Computed values

crystal	space group	functional	remark	mixing energy relative to BiInO3 and SbInO3 in the R3c structure [meV per atom]
rhombohedral Bi1 In2 O6 Sb1	R3	HSE06 hybrid DFT	doubtful	12.18